DFT results

At the Boltzmann equation in PET-MAD, on a structure that the potential relaxed and DFT didn't level, Ir₃Au₃Co₄Ag₄O₁₄ (space group R3) (temperature: 300, grain: 50) shows a share of the heat-carrying phonons' scattering that is by four-phonon collisions at 300 K by the Boltzmann equation in a learned potential of 12.2 %, a free path beyond which half of the heat is carried at 300 K by the Boltzmann equation in a learned potential of 63.4 nm, a lattice thermal conductivity along a at 300 K by the Boltzmann equation in a learned potential of 11.45 W/(m K), a lattice thermal conductivity along b at 300 K by the Boltzmann equation in a learned potential of 11.45 W/(m K), a lattice thermal conductivity along c at 300 K by the Boltzmann equation in a learned potential of 13.52 W/(m K) and a mean lattice thermal conductivity in grains of 50 nm at 300 K by the Boltzmann equation in a learned potential of 5.38 W/(m K). At the Boltzmann equation in PET-OMat, on a structure that the potential relaxed and DFT didn't level, Na2PbNiO4 (space group C2/m) (temperature: 300) shows a share of the heat-carrying phonons' scattering that is by four-phonon collisions at 300 K by the Boltzmann equation in a learned potential of 3.7 %, a free path beyond which half of the heat is carried at 300 K by the Boltzmann equation in a learned potential of 39.0 nm, a lattice thermal conductivity along a at 300 K by the Boltzmann equation in a learned potential of 2.83 W/(m K), a lattice thermal conductivity along b at 300 K by the Boltzmann equation in a learned potential of 3.12 W/(m K) and a lattice thermal conductivity along c at 300 K by the Boltzmann equation in a learned potential of 2.74 W/(m K). At the Boltzmann equation in PET-MAD, on a structure that the potential relaxed and DFT didn't level, the zirconium tin oxide ZrSn₇O₁₆ (space group P2/m) (temperature: 300) shows a share of the heat-carrying phonons' scattering that is by four-phonon collisions at 300 K by the Boltzmann equation in a learned potential of 3.8 %, a free path beyond which half of the heat is carried at 300 K by the Boltzmann equation in a learned potential of 60.6 nm, a lattice thermal conductivity along a at 300 K by the Boltzmann equation in a learned potential of 23.16 W/(m K), a lattice thermal conductivity along b at 300 K by the Boltzmann equation in a learned potential of 41.48 W/(m K) and a lattice thermal conductivity along c at 300 K by the Boltzmann equation in a learned potential of 24.16 W/(m K). At the Boltzmann equation in PET-OMat, on a structure that the potential relaxed and DFT didn't level, the magnesium nickel oxide MgNiO₂ (space group R3) (temperature: 300) shows a share of the heat-carrying phonons' scattering that is by four-phonon collisions at 300 K by the Boltzmann equation in a learned potential of 4.2 %, a free path beyond which half of the heat is carried at 300 K by the Boltzmann equation in a learned potential of 183.8 nm, a lattice thermal conductivity along a at 300 K by the Boltzmann equation in a learned potential of 12.69 W/(m K), a lattice thermal conductivity along b at 300 K by the Boltzmann equation in a learned potential of 12.69 W/(m K) and a lattice thermal conductivity along c at 300 K by the Boltzmann equation in a learned potential of 14.01 W/(m K). At the Boltzmann equation in PET-MAD, on a structure that the potential relaxed and DFT didn't level, the lithium lutetium magnesium sulfide Li₃Lu₃Mg₁₀S₁₆ (space group Pm-3n) (temperature: 300) shows a share of the heat-carrying phonons' scattering that is by four-phonon collisions at 300 K by the Boltzmann equation in a learned potential of 4.0 %, a free path beyond which half of the heat is carried at 300 K by the Boltzmann equation in a learned potential of 205.2 nm, a lattice thermal conductivity along a at 300 K by the Boltzmann equation in a learned potential of 4.16 W/(m K), a lattice thermal conductivity along b at 300 K by the Boltzmann equation in a learned potential of 4.16 W/(m K) and a lattice thermal conductivity along c at 300 K by the Boltzmann equation in a learned potential of 4.16 W/(m K). At the Boltzmann equation in PET-MAD, on a structure that the potential relaxed and DFT didn't level, the zinc beryllium telluride ZnBeTe₂ (space group P-4m2) (temperature: 300) shows a share of the heat-carrying phonons' scattering that is by four-phonon collisions at 300 K by the Boltzmann equation in a learned potential of 10.0 %, a free path beyond which half of the heat is carried at 300 K by the Boltzmann equation in a learned potential of 366.8 nm, a lattice thermal conductivity along a at 300 K by the Boltzmann equation in a learned potential of 22.35 W/(m K), a lattice thermal conductivity along b at 300 K by the Boltzmann equation in a learned potential of 22.35 W/(m K) and a lattice thermal conductivity along c at 300 K by the Boltzmann equation in a learned potential of 15.98 W/(m K). According to Boltzmann equation in PET-MAD, on a structure that the potential relaxed and DFT didn't, the titanium tin oxide TiSn₇O₁₆ (space group Cmmm) (temperature: 300) has a share of the heat-carrying phonons' scattering that is by four-phonon collisions at 300 K by the Boltzmann equation in a learned potential of 3.8 %, a free path beyond which half of the heat is carried at 300 K by the Boltzmann equation in a learned potential of 67.7 nm, a lattice thermal conductivity along a at 300 K by the Boltzmann equation in a learned potential of 23.59 W/(m K), a lattice thermal conductivity along b at 300 K by the Boltzmann equation in a learned potential of 21.07 W/(m K) and a lattice thermal conductivity along c at 300 K by the Boltzmann equation in a learned potential of 28.07 W/(m K). According to Boltzmann equation in PET-MAD, on a structure that the potential relaxed and DFT didn't, the magnesium zinc oxide Mg₃Zn₅O₈ (space group Pmc2₁) (temperature: 300) has a share of the heat-carrying phonons' scattering that is by four-phonon collisions at 300 K by the Boltzmann equation in a learned potential of 8.0 %, a free path beyond which half of the heat is carried at 300 K by the Boltzmann equation in a learned potential of 88.4 nm, a lattice thermal conductivity along a at 300 K by the Boltzmann equation in a learned potential of 13.01 W/(m K), a lattice thermal conductivity along b at 300 K by the Boltzmann equation in a learned potential of 19.40 W/(m K) and a lattice thermal conductivity along c at 300 K by the Boltzmann equation in a learned potential of 26.74 W/(m K). At the Boltzmann equation in PET-MAD, on a structure that the potential relaxed and DFT didn't level, the gallium aluminum oxide Ga₃Al₅O₁₂ (space group Cm) (temperature: 300) shows a share of the heat-carrying phonons' scattering that is by four-phonon collisions at 300 K by the Boltzmann equation in a learned potential of 2.8 %, a free path beyond which half of the heat is carried at 300 K by the Boltzmann equation in a learned potential of 53.4 nm, a lattice thermal conductivity along a at 300 K by the Boltzmann equation in a learned potential of 11.85 W/(m K), a lattice thermal conductivity along b at 300 K by the Boltzmann equation in a learned potential of 28.37 W/(m K) and a lattice thermal conductivity along c at 300 K by the Boltzmann equation in a learned potential of 15.54 W/(m K). According to Boltzmann equation in PET-MAD, on a structure that the potential relaxed and DFT didn't, the yttrium indium nitride YIn₅N₆ (space group P3m1) (temperature: 300, grain: 50) has a share of the heat-carrying phonons' scattering that is by four-phonon collisions at 300 K by the Boltzmann equation in a learned potential of 6.0 %, a free path beyond which half of the heat is carried at 300 K by the Boltzmann equation in a learned potential of 188.9 nm, a lattice thermal conductivity along a at 300 K by the Boltzmann equation in a learned potential of 28.82 W/(m K), a lattice thermal conductivity along b at 300 K by the Boltzmann equation in a learned potential of 28.82 W/(m K), a lattice thermal conductivity along c at 300 K by the Boltzmann equation in a learned potential of 32.81 W/(m K) and a mean lattice thermal conductivity in grains of 50 nm at 300 K by the Boltzmann equation in a learned potential of 8.85 W/(m K). According to Boltzmann equation in PET-MAD, on a structure that the potential relaxed and DFT didn't, Be₆CuBTe₈ (space group P-42m) (temperature: 300) has a share of the heat-carrying phonons' scattering that is by four-phonon collisions at 300 K by the Boltzmann equation in a learned potential of 6.6 %, a free path beyond which half of the heat is carried at 300 K by the Boltzmann equation in a learned potential of 188.3 nm, a lattice thermal conductivity along a at 300 K by the Boltzmann equation in a learned potential of 25.57 W/(m K), a lattice thermal conductivity along b at 300 K by the Boltzmann equation in a learned potential of 25.57 W/(m K) and a lattice thermal conductivity along c at 300 K by the Boltzmann equation in a learned potential of 21.25 W/(m K). According to Boltzmann equation in PET-MAD, on a structure that the potential relaxed and DFT didn't, Si31C33 (space group P-43m) (temperature: 300) has a share of the heat-carrying phonons' scattering that is by four-phonon collisions at 300 K by the Boltzmann equation in a learned potential of 1.5 %, a free path beyond which half of the heat is carried at 300 K by the Boltzmann equation in a learned potential of 650.4 nm, a lattice thermal conductivity along a at 300 K by the Boltzmann equation in a learned potential of 262.92 W/(m K), a lattice thermal conductivity along b at 300 K by the Boltzmann equation in a learned potential of 262.92 W/(m K) and a lattice thermal conductivity along c at 300 K by the Boltzmann equation in a learned potential of 262.92 W/(m K). According to Boltzmann equation in PET-MAD, on a structure that the potential relaxed and DFT didn't, Ti₂Al₂SiO₉ (space group Cc) (temperature: 300) has a share of the heat-carrying phonons' scattering that is by four-phonon collisions at 300 K by the Boltzmann equation in a learned potential of 3.4 %, a free path beyond which half of the heat is carried at 300 K by the Boltzmann equation in a learned potential of 21.0 nm, a lattice thermal conductivity along a at 300 K by the Boltzmann equation in a learned potential of 6.29 W/(m K), a lattice thermal conductivity along b at 300 K by the Boltzmann equation in a learned potential of 6.33 W/(m K) and a lattice thermal conductivity along c at 300 K by the Boltzmann equation in a learned potential of 5.67 W/(m K). According to Boltzmann equation in PET-MAD, on a structure that the potential relaxed and DFT didn't, Sc₂LiKSi₄O₁₂ (space group C2/m) (temperature: 300) has a share of the heat-carrying phonons' scattering that is by four-phonon collisions at 300 K by the Boltzmann equation in a learned potential of 7.9 %, a free path beyond which half of the heat is carried at 300 K by the Boltzmann equation in a learned potential of 13.0 nm, a lattice thermal conductivity along a at 300 K by the Boltzmann equation in a learned potential of 11.93 W/(m K), a lattice thermal conductivity along b at 300 K by the Boltzmann equation in a learned potential of 11.84 W/(m K) and a lattice thermal conductivity along c at 300 K by the Boltzmann equation in a learned potential of 1.32 W/(m K). According to Boltzmann equation in PET-MAD, on a structure that the potential relaxed and DFT didn't, BeCaBCN (space group P4/mbm) (temperature: 300) has a share of the heat-carrying phonons' scattering that is by four-phonon collisions at 300 K by the Boltzmann equation in a learned potential of 8.6 %, a free path beyond which half of the heat is carried at 300 K by the Boltzmann equation in a learned potential of 13.9 nm, a lattice thermal conductivity along a at 300 K by the Boltzmann equation in a learned potential of 22.90 W/(m K), a lattice thermal conductivity along b at 300 K by the Boltzmann equation in a learned potential of 22.90 W/(m K) and a lattice thermal conductivity along c at 300 K by the Boltzmann equation in a learned potential of 5.59 W/(m K). According to Boltzmann equation in PET-MAD, on a structure that the potential relaxed and DFT didn't, Mg₂SeS (space group Fd-3m) (temperature: 300) has a share of the heat-carrying phonons' scattering that is by four-phonon collisions at 300 K by the Boltzmann equation in a learned potential of 6.6 %, a free path beyond which half of the heat is carried at 300 K by the Boltzmann equation in a learned potential of 56.4 nm, a lattice thermal conductivity along a at 300 K by the Boltzmann equation in a learned potential of 5.58 W/(m K), a lattice thermal conductivity along b at 300 K by the Boltzmann equation in a learned potential of 5.58 W/(m K) and a lattice thermal conductivity along c at 300 K by the Boltzmann equation in a learned potential of 5.58 W/(m K). According to Boltzmann equation in PET-MAD, on a structure that the potential relaxed and DFT didn't, RhLaTeO₆ (space group P312) (temperature: 300) has a share of the heat-carrying phonons' scattering that is by four-phonon collisions at 300 K by the Boltzmann equation in a learned potential of 5.9 %, a free path beyond which half of the heat is carried at 300 K by the Boltzmann equation in a learned potential of 24.8 nm, a lattice thermal conductivity along a at 300 K by the Boltzmann equation in a learned potential of 6.62 W/(m K), a lattice thermal conductivity along b at 300 K by the Boltzmann equation in a learned potential of 6.62 W/(m K) and a lattice thermal conductivity along c at 300 K by the Boltzmann equation in a learned potential of 4.89 W/(m K).